DFT results

We ran DFT-PBE on the (110) surface of half-Heusler YAuSn (F-43m) (9.4 Å film) and found that its calculated bandgap energy is 0.00 eV.
Experimentally, Ni2Fe (awaruite, Pm-3m) has a density of 8.1 g/cm³ (natural mineral, specific gravity, minor Co, S and SiO2). When Ni₂Fe (Pmmm) is calculated with DFT-PBEsol, the unit cell dimension a is 2.460 angstrom, the b-axis lattice constant is 3.506 angstrom, the c is 7.408 angstrom, the mass per unit volume is 9.005 g/cm^3, the mean nearest-neighbor separation is 2.452 angstrom and the shortest interatomic distance is 2.446 angstrom.